Computed values

2H-carborundum / G0W0 from r2SCAN, with spin-orbit coupling where it matters, at 300 K / density-of-states mass of the holes by G0W0 1.69 mₑ